Relaxed structures from a DFT study of the etch step *NH2 + *NH → *N + NH3(g) (NH3 forming from NH2 and a neighbouring NH; once the site has reacted with 3 HF) on bare AlN(10-10)

They can include metastable forms and reference structures, such as a clean host or a free molecule. Learned potentials proposed many of the starting structures, and made any amorphous part.

A slab (Al48F3N47), relaxed in r2SCAN+rVV10 with the first 48 atoms held:
98
Lattice="10.556 0 0 -4.6852 8.7729 0 0 0 22.5" pbc="T T F"
N 8.3 0.931 6.001
N 0.482 2.393 6
N 3.22 3.856 6
N 5.958 5.318 6
N -1.861 6.78 6
N 0.877 8.242 6
Al 1.306 0.851 6.201
Al 4.044 2.313 6.201
Al 6.782 3.775 6.202
Al -1.037 5.237 6.201
Al 1.701 6.699 6.201
Al 4.439 8.161 6.201
Al 6.656 0.716 6.763
N 3.024 0.928 6.84
Al -1.162 2.178 6.763
N 5.762 2.39 6.84
Al 1.576 3.64 6.763
N -2.057 3.853 6.84
Al 4.313 5.102 6.763
N 0.681 5.315 6.84
Al -3.505 6.564 6.763
N 3.419 6.777 6.84
Al -0.767 8.026 6.763
N -4.399 8.239 6.84
N 6.92 0.221 8.64
N -0.898 1.683 8.64
N 1.84 3.146 8.64
N 4.577 4.608 8.64
N -3.241 6.07 8.64
N -0.503 7.532 8.64
Al -0.009 0.019 8.68
Al 2.728 1.482 8.68
Al 5.466 2.944 8.681
Al -2.352 4.406 8.681
Al 0.386 5.868 8.68
Al 3.124 7.33 8.68
Al 5.277 0.003 9.512
N 1.644 0.218 9.535
Al 8.015 1.465 9.512
N 4.381 1.68 9.535
Al 0.197 2.927 9.512
N 7.119 3.143 9.536
Al 2.934 4.389 9.512
N -0.699 4.605 9.535
Al 5.673 5.851 9.512
N 2.039 6.067 9.535
Al -2.146 7.314 9.512
N 4.777 7.529 9.535
Al 1.364 0.743 11.33
N 8.292 0.945 11.331
Al 4.107 2.193 11.345
N 0.474 2.409 11.311
Al 6.824 3.661 11.331
N 3.213 3.87 11.33
Al -0.979 5.13 11.33
N 5.951 5.354 11.334
Al 1.771 6.601 11.331
N -1.873 6.802 11.322
Al 4.503 8.044 11.345
N 0.851 8.267 11.334
Al 6.635 0.747 12.197
N 2.988 0.952 12.236
Al -1.168 2.215 12.187
N 5.741 2.414 12.223
Al 1.548 3.666 12.186
N 8.482 3.86 12.161
Al 4.298 5.137 12.197
N 0.684 5.333 12.162
Al -3.496 6.605 12.232
N 3.409 6.807 12.222
Al -0.804 8.041 12.232
N -4.4 8.282 12.236
Al 10.475 0.038 14.02
N 6.916 0.192 14.047
Al 2.753 1.552 14.019
N -0.88 1.739 14.025
N 1.782 3.163 14.025
Al 8.15 4.289 13.97
N 4.603 4.594 14.047
Al 0.514 5.847 13.971
N 7.338 6.017 14.017
N -0.471 7.482 14.017
Al 5.472 2.901 14.108
Al 3.155 7.302 14.107
Al 5.178 0.097 14.687
F 1.562 0.37 14.672
Al 7.967 1.559 14.688
Al 2.883 4.482 14.687
Al 5.649 5.987 14.685
N 4.343 1.652 14.85
N 7.12 3.09 14.848
N -0.798 4.79 14.772
N 4.821 7.545 14.849
N 2.082 6.037 14.85
Al 0.083 3.139 14.953
Al -1.707 6.493 15.036
F 0.376 2.589 16.497
F -2.028 7.097 16.543
